Computed values

* ordered Cd$_{0.75}$Hg$_{0.25}$Se [Pmc2$_{1}$], (010) surface plane, 14.9 Å film: HSE06 computed bandgap energy 1.54 eV
* BaSrZnAl [R3m], La on the Sr site, 1 in 7: HSE06 electronic DOS in a window of about ±0.4 eV centered on the Fermi energy 0.786 states/eV per atom
* Zr$_{4}$PtCu, slab cut parallel to the (100) plane, about 10 Å thick, with Nb for the outermost Zr: GGA-PBEsol average nearest-neighbor distance 2.660 Å, distance between the outermost atomic planes 7.670 Å, shortest interatomic distance between a substituted site and the remainder of the film 2.620 Å
* RbCl [R3m], S substituting for Cl (site 2 of 2), 7.14% S: HSE06 computed width of the largest electronic gap close to E$_{F}$ 2.711 eV, computed highest occupied to lowest unoccupied eigenvalue gap 2.110 eV, net spin magnetisation per cell 1 Bohr magnetons; vs experimental value: undoped RbCl (Fm-3m): band gap = 8.3 eV